Simulation summary

Within DFT-PBEsol, trigonal Au1 Cu2 In2 (P3m1) is found to have a V/N of 17 A^3/atom.

Within MACE-MPA-0 (machine-learned potential), Na3AuSe2 (R-3c) is found to have a V/N of 27 A^3/atom.